Calculated properties

RuSi (ruthenium monosilicide) (space group Pm-3m, #221), Hf diffusion via vacancies, on Ru's site, paired with a vacancy of Ru | r2SCAN | Bader charge of Hf (in the lowest state): 1.42 e | magnetic moment of Hf (in the lowest state): 0 μB | relaxation volume (in the lowest state): 4.7 Å³ | shortest Hf-Si distance (in the lowest state): 2.58 Å | shortest Hf-Ru distance (in the lowest state): 2.77 Å